Computed values

| Formula | Symmetry | System | Theory | Remark | Result |
|---|---|---|---|---|---|
| LuSeO3F | P2_1/m | - | HSE06 | - | highest zone-center phonon frequency of the computed cell 897.5 cm-1 |
| NbMo2Se2Te4 | P3m1 | -4.5% biaxial strain in the (0001) plane | rVV10 | without LO-TO splitting | highest-frequency Γ mode without LO–TO splitting 299 cm-1 |
| NbMnRuIr | F-43m | +1% biaxial strain in the (111) plane | r²SCAN | without LO-TO splitting | highest-frequency Γ mode without LO–TO splitting 237 cm-1 |
| MgCu2HfTe4 | I-42m | -1% equibiaxial strain in (001) | r²SCAN | - | average volume per atom 29.7 A^3/atom |